First-principles data

Formula; Space group; Case; Method; Binding energy below the valence band edge [eV]
M'-LuTaO4; #13; O 1s core level; HSE06; 526.48